DFT results

1. Hf5Ge3P (space group P6_3/mcm): r2SCAN hafnium 5d occupation number per atom 3.2, DOS-weighted average of E − E_F over occupied Hf 5d states -2.57 eV, germanium 4s occupation number per atom 1.3, DOS-weighted average of E − E_F over occupied Ge 4s states -9.19 eV, germanium 4p occupation number per atom 3.0, DOS-weighted average of E − E_F over occupied Ge 4p states -3.16 eV
2. MnLa2Si2 (space group C2/m): r2SCAN (remark: metallic, and in good metals electrons carry most of the heat) B/G ratio 1.46, v_l 4.79 km s⁻¹, transverse acoustic velocity 2.86 km s⁻¹, v_m 3.17 km s⁻¹, Debye temperature θ_D 328 K, minimum lattice thermal conductivity 0.71 W m-1 K-1
3. Mn3Cr3B4 (space group Amm2): r2SCAN elastic stiffness constant C11 432 GPa, elastic stiffness constant C12 142 GPa, elastic stiffness constant C13 130 GPa, elastic stiffness constant C22 470 GPa, elastic stiffness constant C23 84.2 GPa, elastic stiffness constant C33 463 GPa
4. Ru5PtGa6 (space group Immm): r2SCAN real relative permittivity (n² − k²) at 633 nm 5.1, dielectric loss factor ε″ at 633 nm wavelength 8.8